Computed values

Formula & Symmetry & System & Theory & Result \\
\hline
Na2HgO2 & I4/mmm & - & HSE06@PBE & computed maximum gap around the Fermi energy 3.188 eV; computed energy of the lowest unoccupied state relative to the highest occupied state 3.188 eV \\
B20-type manganese monogermanide(001) & - & slab thickness = 9.5 Å & DFT-PBE & average distance from each atom to its closest neighbor 2.452 Å; extent of the slab's atomic coordinates along the surface normal 8.166 Å; separation of the closest pair of atoms 2.416 Å \\
monoclinic Al5Rh2Ru3 & C2/m, #12 & - & SevenNet-l3i5 (machine-learned potential) & bulk modulus B 200 GPa \\
hexagonal ordered Ta0.5Nb0.5C & P-6m2, #187 & S_C (next to 3 Nb and 2 Ta), 1 out of 16 & DFT-PBE & mean density of states in a window of roughly ±0.4 eV centred on EF 0.407 states/eV per atom \\